{"formula": "amorphous indium zinc oxide (In:Zn = 1:2 in atomic ratio) with interstitial oxygen", "case": "at a site where it rests at charge 0 as a peroxide ion, with O bonded to Zn at 1.99 Å, In at 2.13 Å, Zn at 2.45 Å, and O bonded to Zn at 2.08 Å, In at 2.30 Å, In at 2.31 Å, Fermi level at the conduction band minimum, against ½O2", "xc": "HSE06", "remark": "a learned potential made the glass; not checked against measurements, and a related check on crystals missed; one site in one model; includes a lasting rearrangement of the glass", "ΔE_f (charge -2) [eV]": -0.74}
{"formula": "amorphous Al₂O₃ slab with a coverage of 7.2 OH nm⁻², holding the Ru(dmbd)(CO)₂ fragment left when Ru(dmbd)(CO)₃ loses CO", "case": "H2 adsorbed, 1.11 nm² surface unit cell", "xc": "HSE06-D3(BJ)//r2SCAN+rVV10", "remark": "not checked against measurements; one patch of a glass that a learned potential made; the slab has a lower form", "adsorption energy for molecular (undissociated) adsorption, negative if favourable [eV]": -0.13}
{"formula": "pair of H atoms in an O vacancy of amorphous InGaZnO₄ (cooling rate 270 K/ps)", "case": "sample of 8 electron-trapping sites, Fermi energy at the conduction band edge", "xc": "r2SCAN", "remark": "a learned potential made the glass; not checked against measurements", "fraction of sites with stable charge state +2 [%]": 100}
{"formula": "B2 PdCu", "case": "J ⟂ [001] within the (110) surface plane, single crystal, Fuchs-Sondheimer-type diffuse surfaces with p = 0", "xc": "r2SCAN + a Boltzmann size-effect model", "remark": "not checked against measurements; its bulk resistivity comes from a calculation that missed its lab check", "resistivity of a 5 nm wide square wire at 295 K [μΩ·cm]": 26.1, "resistivity of a 10 nm wide square wire at 295 K [μΩ·cm]": 14.9, "resistivity of a 20 nm wide square wire at 295 K [μΩ·cm]": 9.20}
{"formula": "thermal ALD of Ru on Ru(0001) from Ru3(CO)12, then O2", "case": "doses: 10 Pa for 2 s then 100 Pa for 10 s, with 5 s purges", "xc": "a mean-field microkinetic model on rev-vdW-DF2 (worse than guessing on published processes)", "remark": "this model missed its lab check; the model has no sink for the precursor's carbon, so any that stays limits growth; unlimited, CVD-like growth from an endless supply of gas, with solid C favoured", "net growth per cycle (GPC) of Ru at 300 °C [atoms/nm²]": 160000, "net growth per cycle (GPC) of Ru at 400 °C [atoms/nm²]": 140000}
{"formula": "isolated neutral He–Co atom pair", "case": "lowest-energy electronic state found", "xc": "scalar-relativistic r2SCAN", "E_HOMO at R = 2 Å [eV]": -4.08, "E_HOMO at R = 2.2 Å [eV]": -4.06, "E_HOMO at R = 2.4 Å [eV]": -4.09, "E_HOMO at R = 2.6 Å [eV]": -4.11, "E_HOMO at R = 2.8 Å [eV]": -4.14}
{"formula": "gas-phase dissociative ionization e⁻ + SiMe2(OH)2 → SiMe2(OH) + OH⁺ + 2 e⁻", "xc": "CCSD(T)//ωB97X-D3(BJ)", "remark": "not checked against measurements", "minimum energy thermochemically required for the reaction at 0 K [eV]": 18.71}
{"formula": "the reaction Ru(cyclo[CCHCHCHCHCH])* → Ru* + cyclo[CCHCHCHCHCH]* on Al-terminated RuAl(100)", "xc": "rev-vdW-DF2", "remark": "this method puts whole depositions too far uphill", "reaction energy with each species adsorbed separately [eV]": 0.84}
{"formula": "amorphous In-Ga-Zn oxide (In:Ga:Zn = 1:3:6)", "case": "O atom (neighbours Ga at 1.86 Å (which has 4 O), Zn at 1.95 Å (4 O), Zn at 2.00 Å (3 O), Zn at 2.24 Å (4 O); 2.69 Å from the defect) at an O vacancy (charge 0; the missing O was bonded to 4 Zn; nearest metals Zn at 1.6 Å, Zn at 1.7 Å, Zn at 1.8 Å, Zn at 1.9 Å and Zn at 2.7 Å), 1 eV broadening, energy scale calibrated to ZnO's measured peak", "xc": "r2SCAN with a full core hole", "remark": "not checked against measurements; a learned potential made the glass", "oxygen K-edge photoabsorption cross section at peak 1 of 3 [Mb]": 1.31, "σ_abs at O K-edge peak 2 of 3 [Mb]": 0.79, "O K-edge XANES peak cross-section (peak 3 of 3) [Mb]": 0.48}
{"formula": "isolated neutral Mn–Ba atom pair", "case": "pair energy minus the sum of the isolated-atom energies, lowest state found", "xc": "scalar-relativistic r2SCAN", "remark": "not checked against measurements", "V(r = 0.3 Å) [eV]": 8591.2, "V(r = 0.35 Å) [eV]": 5800.5, "V(r = 0.4 Å) [eV]": 4071.6, "V(r = 0.45 Å) [eV]": 2909.6, "V(r = 0.5 Å) [eV]": 2078.9, "V(r = 0.6 Å) [eV]": 1118.8}
{"formula": "amorphous mixed oxide of indium, gallium and zinc in the atomic proportions 2:3:1", "case": "O atom (of those within 4 Å) whose 1s level changes most at interstitial H (charge -1)", "xc": "r2SCAN ΔSCF", "remark": "not checked against measurements; a learned potential made the glass; without the cell's charged background, about 0.2 eV higher per unit of positive charge; some sites include a lasting rearrangement of the glass; most sites probably have a lower form", "O 1s BE shift vs. the defect-free film's O mean (average of 8 sites) [eV]": -0.48, "ΔBE(O 1s) relative to the O mean in the defect-free film (min of 8 sites) [eV]": -1.21, "XPS binding-energy shift of O 1s from the oxygen average in the defect-free film (highest value among 8 sites) [eV]": 0.20}
{"formula": "polar orthorhombic HfO₂ (space group Pca2_1) with 3.12% of the cations replaced by Sc and 3.12% by Nb", "case": "σ = 0, single SQS configuration, Hf₃₀ScNbO₆₄", "xc": "LDA", "remark": "not checked against measurements", "bulk modulus (Voigt–Reuss–Hill average) [GPa]": 236, "Hill shear modulus, G_H [GPa]": 119}